Simulation summary

1. H-terminated Ge(001)-(2×1) except at the reaction site, reaction SbH3(g) → SbH2* + H* (dissociative adsorption; SbH2 goes to the Sn atom and H to the Ge atom) at the two atoms of one dimer (bare Ge and bare Sn), surface supercell of 2.56 nm²: RPBE//r2SCAN+rVV10 (remark: not checked against measurements; one fragment hasn't reached its own site; other bonds change too) reaction energy ΔE, separated reactants → product -0.72 eV
2. reaction Mo(N(CH3)2)4* → Mo(N(CH3)2)3* + N(CH3)2* on Si-terminated tetragonal MoSi2(112) precovered with 1.2 N(CH3)2 per nm², A = 1.65 nm²: optB88-vdW//rev-vdW-DF2 (remark: this method puts whole depositions too far uphill) ΔE_rxn (species adsorbed separately) -2.29 eV